{"formula": "rhombohedral KLiNaP", "sg": "R3m", "xc": "r²SCAN", "E_form [eV atom⁻¹]": -0.50}
{"formula": "tetragonal Br4CrRb2", "sg": "I4/mmm", "xc": "r²SCAN", "E_form [eV atom⁻¹]": -1.70}
{"formula": "orthorhombic As3Ga2In", "sg": "Imm2", "xc": "r²SCAN", "E_form [eV atom⁻¹]": -0.42}
{"formula": "orthorhombic Al4Ir3Pt", "sg": "Pmmm", "xc": "optB86b-vdW", "remark": "doubtful: it includes the strain energy of another functional's geometry", "E_form [eV atom⁻¹]": -0.93}
{"formula": "monoclinic AlAs2GaIn3Sb3", "sg": "Cm", "xc": "r2SCAN+rVV10", "E_form [eV atom⁻¹]": -0.27}
{"formula": "cubic RhTi3", "sg": "Pm-3n", "xc": "r²SCAN", "E_form [eV atom⁻¹]": -0.44}
{"formula": "NiAgAl", "sg": "Cmcm", "xc": "AM05", "E_form [eV atom⁻¹]": -0.29}
{"formula": "Rb2P5N", "sg": "Fmmm", "xc": "PBEsol", "E_form [eV atom⁻¹]": 0.09}
{"formula": "wulfenite (MoO4Pb)", "sg": "I4_1/a", "experiment": "formation enthalpy -1.8191 eV/atom (tetragonal, 298 K)", "xc": "LAK", "remark": "doubtful: it includes the strain energy of another functional's geometry", "E_form [eV atom⁻¹]": -2.19}
{"formula": "trigonal HfN2Pt2Zr3", "sg": "P3m1", "xc": "vdW-DF-cx", "remark": "doubtful: it includes the strain energy of another functional's geometry", "E_form [eV atom⁻¹]": -1.42}
{"formula": "monoclinic F2InO6ScSe2", "sg": "Pm", "xc": "r²SCAN", "E_form [eV atom⁻¹]": -2.02}
{"formula": "Au2Sb", "sg": "Fm-3m", "xc": "BEEF-vdW", "E_form [eV atom⁻¹]": 0.07}
{"formula": "tetragonal AgAlGeSe4", "sg": "I-4", "xc": "WC", "E_form [eV atom⁻¹]": -0.43}
{"formula": "MgBeSn2P4", "sg": "I-4", "xc": "PET-OMAD-S (machine-learned potential)", "E_form [eV atom⁻¹]": -0.24}
{"formula": "tetragonal HfNRu", "sg": "P4/nmm", "xc": "r²SCAN", "E_form [eV atom⁻¹]": -1.14}
{"formula": "Be2SeS", "sg": "Cmmm", "xc": "HSE06", "E_form [eV atom⁻¹]": -1.00}
{"formula": "orthorhombic Cu2S2SeSn", "sg": "Cmc2_1", "xc": "r²SCAN", "E_form [eV atom⁻¹]": -0.40}
{"formula": "cubic AgBr6Cs2La", "sg": "Fm-3m", "xc": "r²SCAN", "E_form [eV atom⁻¹]": -1.97}
{"formula": "rhombohedral CdS6Zn5", "sg": "R3m", "xc": "PBEsol", "E_form [eV atom⁻¹]": -0.78}
{"formula": "hexagonal IrRu3", "sg": "P-6m2", "xc": "HSE06", "remark": "doubtful: it includes the strain energy of another functional's geometry", "E_form [eV atom⁻¹]": -0.02}
{"formula": "Mg3RhCu2", "sg": "P-3m1", "xc": "PBEsol", "E_form [eV atom⁻¹]": -0.19}
{"formula": "trigonal Cs2S4ScY", "sg": "P-3m1", "xc": "PET-OMat-S (machine-learned potential)", "E_form [eV atom⁻¹]": -1.77}
{"formula": "monoclinic AgAlInMg", "sg": "Cm", "xc": "PBEsol+D3", "remark": "doubtful: it includes the strain energy of another functional's geometry", "E_form [eV atom⁻¹]": -0.09}
{"formula": "hexagonal AgCu2Sn2", "sg": "P-6m2", "xc": "r²SCAN", "E_form [eV atom⁻¹]": 0.28}
{"formula": "rhombohedral GeInS", "sg": "R-3m", "xc": "r2SCAN+rVV10", "E_form [eV atom⁻¹]": -0.49}
{"formula": "tetragonal Ca2CrO4", "sg": "I4/mmm", "xc": "r²SCAN", "E_form [eV atom⁻¹]": -2.83}
{"formula": "monoclinic SiY5", "sg": "C2/m", "xc": "r²SCAN", "E_form [eV atom⁻¹]": -0.13}
{"formula": "NaCsTa2S4", "sg": "P-3m1", "xc": "PET-MAD-S 1.6 (machine-learned potential)", "E_form [eV atom⁻¹]": -1.33}
{"formula": "MgHgS2", "sg": "I-42d", "xc": "TPSS", "E_form [eV atom⁻¹]": -0.79}
{"formula": "trigonal Pt4S3Se3Te2", "sg": "P3m1", "xc": "LDA", "remark": "doubtful: it includes the strain energy of another functional's geometry", "E_form [eV atom⁻¹]": -0.38}
{"formula": "orthorhombic C2CaFe2La", "sg": "Imma", "xc": "r²SCAN", "E_form [eV atom⁻¹]": -0.04}
{"formula": "TiNiGe", "sg": "P-6m2", "xc": "RPA@r2SCAN", "E_form [eV atom⁻¹]": -0.58}